Computed values

Task: estimate the ωB97M-V/SMD//B3LYP-D4 with no outer waters result for the aqueous half-reaction [WO2F2(OH)2]²⁻ + H⁺ + e⁻ ⇌ [WOF2(OH)3]²⁻ (remark: this method missed its lab check; the method's mean absolute error on like measurements is 0.49 V).
Answer: standard electrode potential vs SHE -0.49 V

Q: What does PBEsol ΔSCF on r2SCAN+rVV10 geometries give for a C atom (bonded to H, 2 C and Hf; one of 5 alike) of intact adsorbed HfCp(NMe2)3 on hydroxylated monoclinic HfO2(-111), with 2.3 terminal OH and 2.3 bridging OH per nm² (coverage 0.76 per nm²) (remark: not checked against measurements)?
A: The C 1s core-level shift with respect to C bound to H, 2 C and Hf in gas-phase CpHf(NMe2)3 is 0.01 eV.

Task: estimate the hybrid DFT (HSE06) result for a Ge dangling bond (backed by three Ge) near the interface of SiO2 on Ge(001) (1.0 Å into the Ge from interface 2) (remark: one site in one model).
Answer: integrated spin density in charge state -1 0.00 μB, shortest bond distance from the Ge atom, to a neighboring Ge, charge state -1 2.531 Å and net atomic charge on the Ge atom from IAO population analysis, charge state -1 -0.04 e

Task: estimate the r2SCAN-D4//ωB97X-D3(BJ) result for SiF2(CH3)2 + Al(CH3)3 → SiF(CH3)3 + Al(CH3)2F (gas-phase ligand exchange) (remark: not checked against measurements).
Answer: 298 K reaction enthalpy -41.1 kJ mol⁻¹

Task: estimate the PBEsol on HSE06 geometries result for Mo on Ti's site in tetragonal SrTiO3 in I4/mcm (charge 0, spin 1, about C4h symmetry, nucleus: Mo with 6 O at 1.96 to 2.02 Å, part of the defect and with the most spin) (remark: some of the distortion may be the host's own).
Answer: N↑ − N↓ in the atom's Voronoi cell 0.878 electrons

Q: What does hybrid DFT (HSE06) give for the Ga_Al–Zn_Al center in wurtzite AlN in P63mc (charge 0, spin 1/2, about Cs symmetry, nucleus: Ga with 4 N at 1.94 to 1.95 Å, part of the defect, 4.9 Å from the atom with the most spin)?
A: The ⁶⁹Ga nuclear quadrupole coupling eQV_zz/h is 3.96 MHz, the EFG asymmetry parameter η is 0.19, the N↑ − N↓ in the atom's Voronoi cell is 0.003 electrons, the l = 1 component of the spin population in the atom's PAW sphere is 0.003 electrons and the d contribution to the site's PAW-sphere spin magnetisation is 0.002 electrons.

Q: What does harmonic transition-state theory on RPBE//rev-vdW-DF2 give for the elementary step Hf(NH)F3* → HfF3* + NH* on HfN(100) with mixed Hf/N termination?
A: The log10 k_fwd (s⁻¹) at 200 °C is -8.5, the log10 k_fwd (s⁻¹) at 300 °C is -4.6, the log10 k_fwd (s⁻¹) at 400 °C is -1.8 and the common logarithm of the rate constant of the back reaction in s⁻¹ per site, at 300 °C and unit coverages is 6.9.

Task: estimate the binary-encounter-Bethe (BEB) theory on G0W0 levels//ωB97X-D3(BJ) result for gaseous MoCp(CO) (name: carbonyl(cyclopentadienyl)molybdenum) (remark: not checked against measurements; a ground state's spin is unsure).
Answer: peak electron-impact TICS 23.1 Å² and electron impact energy at maximum σ_ion 70 eV

Q: What does rev-vdW-DF2 give for substitutional Sc at a site 1.2 Å below the Rh(110) surface (remark: this method missed its lab check on pure metals; reference state: run without spin, though it may be magnetic)?
A: The segregation energy E_seg with respect to the same type of site at a depth of 5.2 Å (negative if this site is favoured) is -0.35 eV.

Task: estimate the PBEsol ΔSCF on HSE06 geometries result for a Si atom (bonded to 1 O at 1.69 Å, 1 S at 2.04 Å, 1 Si at 2.31 Å and 1 Ge at 2.32 Å; bonded to the added S; 0.7 Å into the Si0.75Ge0.25 from the Si0.75Ge0.25/SiO2 interface at the channel's upper face) at a Si dangling bond (backed by one Ge, one O and one Si) with added S (charge -1; 0.2 Å into the Si0.75Ge0.25 from the Si0.75Ge0.25/SiO2 interface at the channel's upper face) in a stack of HfO2/SiO2 on strained Si0.75Ge0.25(001) with the in-plane lattice constant of Si (remark: atoms' shifts narrowly missed their lab check; one small model of the interface; the alloy is an ordered stand-in; the frozen core made Si's shifts 12% too large in test molecules).
Answer: Si 2p core-level shift (CLS) referenced to the same atom in the defect-free cell -0.55 eV, initial-state Si 2p binding energy shift relative to the same atom in the defect-free structure -0.39 eV and screening part of the defect-induced Si 2p core-level shift (same atom, with vs. without the defect) -0.16 eV

Q: What does HSE06 on r2SCAN geometries give for an O atom (bonded to 2 Ga and 1 Zn at 1.85 to 1.91 Å) in non-crystalline In–Ga–Zn oxide with [In]:[Ga]:[Zn] = 1:2:1 (defect-free, quenched sample 6) (remark: such values missed their lab check; a learned potential made the glass)?
A: The NQCC C_Q for ¹⁷O is 5.03 MHz.

Q: What does optB88-vdW//rev-vdW-DF2 give for AlH(CH3) adsorbate on Al/Ni-terminated NiAl(110) with a preadsorbed dmap density of 2.4 nm⁻² (1.64 nm² cell, dmap: 1-dimethylamino-2-propoxide) (remark: the same calculation in rev-vdW-DF2 missed its lab check on clean surfaces; the layer has a lower arrangement that the search missed; the clean surface's cell may differ in width)?
A: The adsorption energy difference from the bare surface (positive if weaker) is -0.69 eV.